Calculations on an ordered monolayer of the amine C8H19N (R-NH2 → RNH2*, R = octyl) on bare Cu(111) (4.55 molecules per nm², 1 per cell) with rev-vdW-DF2 (remark: this kind of calculation missed its lab check; such tilts were far too large) yield a tilt of the tails from the surface normal of 35 degrees.